DFT results

r²SCAN predicts that SrPtAs in P-6m2, no. 187 has a formation energy of -1.17 eV per atom.

r2SCAN+D3(BJ) predicts that a free-standing 2D crystal of TiSnPt2Se8 in Cm, no. 8 (1 layer) has a formation energy of -0.55 eV per atom.

MACE-MPA-0 (machine-learned potential) predicts that Cs2Rh2NiS4 in Fmmm, no. 69 (remark: doubtful: it relaxed to a cell whose proportions differ from the given one's by over 8%) has a formation energy of -0.71 eV per atom.

MS0 predicts that Rb2Cd2OSe2 in C2/m, no. 12 (remark: doubtful: it includes the strain energy of another functional's geometry) has a formation energy of -1.07 eV per atom.

MACE-MPA-0 (machine-learned potential) predicts that Nb4InC2Bi in P-6m2 has a formation energy of -0.37 eV per atom.

BEEF-vdW gives Mg2YCu2Ge2 in R-3m, no. 166 (remark: doubtful: it includes the strain energy of another functional's geometry) a formation energy of -0.36 eV per atom.

PET-OMAD-S (machine-learned potential) predicts that Au6Zn8Ga in R-3, no. 148 has a formation energy of -0.19 eV per atom.

LDA predicts that Ti6PtGe2 in P-62m, no. 189 (remark: doubtful: it includes the strain energy of another functional's geometry) has a formation energy of -0.65 eV per atom.

HSE06 predicts that Tl4Cr2F2I5Cl in C2/m, no. 12 (remark: doubtful: it includes the strain energy of another functional's geometry) has a formation energy of -1.24 eV per atom.

GGA-PBEsol predicts that Nb3Mo2CrC4N2 in C2/m, no. 12 (remark: not the ground state; doubtful) has a formation energy of -0.34 eV per atom.

r²SCAN predicts that Cu4ScInAl2S4Se4 in C2, no. 5 has a formation energy of -0.89 eV per atom.

GGA-PBEsol gives Co5Pt3Ge4 in Pm, no. 6 a formation energy of -0.23 eV per atom.

r²SCAN predicts that TiWSi4 in C2/m, no. 12 has a formation energy of -0.20 eV per atom.

vdW-DF3-opt2 predicts that Au3Sn4 in C2/m, no. 12 (remark: doubtful: it includes the strain energy of another functional's geometry) has a formation energy of -0.15 eV per atom.

r²SCAN gives Rh2NiGa3 in P4/mmm, no. 123 a formation energy of -0.59 eV per atom.

GGA-PBEsol gives ScZrCoSi2 in C2/m, no. 12 a formation energy of -0.96 eV per atom.

rMS-RPBEl predicts that Ca5Mg in P4/mmm, no. 123 (remark: doubtful: it includes the strain energy of another functional's geometry) has a formation energy of -0.01 eV per atom.

MACE-MPA-0 (machine-learned potential) gives Ag4GeSb3Te8 in R-3m, no. 166 a formation energy of -0.11 eV per atom.

r²SCAN predicts that Mg2Zn4SeS4Te in Cm, no. 8 has a formation energy of -1.06 eV per atom.

rev-vdW-DF2 predicts that Ti2Pt in I4/mmm (remark: doubtful: it includes the strain energy of another functional's geometry) has a formation energy of -0.73 eV per atom.

PET-OMat-S (machine-learned potential) predicts that Nb2Co7 in C2/m, no. 12 (remark: doubtful) has a formation energy of -0.11 eV per atom.

PET-OMAD-S (machine-learned potential) predicts that Ga3Al2AsNP3 in C2221, no. 20 has a formation energy of -0.47 eV per atom.

GGA-PBEsol predicts that Ta3NbNi4Pt4 in Pmm2, no. 25 has a formation energy of -0.53 eV per atom.

LDA gives Hf3Ti2NbCoSb2 in Amm2, no. 38 a formation energy of -0.45 eV per atom.